Simulation summary

TiWAl2Sn2 [Cc]
functional: revTPSS
average DOS within approximately ±0.4 eV of the Fermi level: 0.532 states/eV per atom

trigonal WMo$_2$ intermetallic [P$\bar{3}$m1], (10$\bar{1}$0) slab, 15.4 Å film
functional: GGA-PBEsol
vacuum work function: 4.17 eV

monoclinic ordered AlP$_{0.25}$As$_{0.75}$ [Cm], (010) slab, 6.0 Å film
functional: GGA-PBE
EA: 5.05 eV

monoclinic hafnium vanadium selenide (HfVSe$_4$) [C2/m]
functional: PBE+D3(BJ)
average layer-to-layer distance: 5.981 angstrom